Computed values

compound, case, method, remark, "Zn 2p3/2 core ionization energy (relative to the vacuum level of the surface with no adsorbate, calibrated using one experimental peak) [eV]"
fluorinated wurtzite ZnO(10-10) (F coverage 11.9 nm⁻²), "surface Zn atom (bonded to 2 F and O, and to Cl of the adsorbate; 1.2 Å below the adsorbate-free surface's top heavy atom) beside reacted ZrCl4 (split into Cl3F2Zr (with F2 from the slab, on O and Zn) and Cl (on Zn)), adsorbed at an areal density of 0.75/nm²", HSE06 ΔSCF on r2SCAN+rVV10 geometries, "its lab check passed, but had no case like this; the surface is metastable, as it has a lower form; its calibration, in a metal, may not carry over; other products may be lower", 1028.93